Calculated properties

- tetragonal LaFeGa₆ (P4/mmm): DFT-r2SCAN net magnetization 0.00 Bohr magnetons per atom
- Ba2MgH6 (P-3m1): r²SCAN shifted to the HSE06 gap ordinary-ray index of refraction at a wavelength of 589 nm 2.12, refractive index along the c axis at 589 nm 2.16
- triclinic La₇Ta₃W₄O₃₀ (P1̄): r²SCAN + SOC valence-band spin-splitting energy 0.00 meV, spin-splitting coefficient α_VB 0.00 eV Å, energy separation of the spin-split conduction bands 0.00 meV, conduction-band spin-splitting constant α 0.00 eV Å
- monoclinic Y₂CoSn₂ (C2/m): DFT-r2SCAN computed E_g (with SOC) 0.00 eV
- AgAuZn6 (P-6m2): DFT-r2SCAN average Bader volume of Ag 17.8 Å3, average Bader volume of Au 20.9 Å3, average Bader volume of Zn 13.2 Å3
- triclinic ZrAl₂B₂₈ (P1): DFT-r2SCAN shortest B–B distance 1.71 Å, Al–B nearest-neighbor distance 2.02 Å, Zr–B nearest-neighbor distance 2.48 Å
- monoclinic CaAgP (P2₁/m): DFT-r2SCAN average Bader volume of Ca 13.4 Å3, average Bader volume of Ag 20.4 Å3, average Bader volume of P 26.1 Å3
- tetragonal Na₂SnGeO₅ (P4/nmm): DFT-HSE06 computed smallest direct gap 3.74 eV, computed E_g (with SOC) 3.73 eV, computed minimum vertical band gap in the presence of SOC 3.73 eV